DFT results

Formula	Space group	Theory	Computed minimum direct band gap [eV]
orthorhombic WZrS<sub>5</sub>	No. 31	r2SCAN+rVV10	0.78
trigonal Sc<sub>2</sub>Te<sub>2</sub>Se	No. 151	r2SCAN+rVV10	1.09
ScIn3Se6	I41/amd	r2SCAN+rVV10	0.79
sulfoapatite Ba<sub>10</sub>P<sub>6</sub>O<sub>24</sub>S	-	hybrid DFT (HSE06)	4.25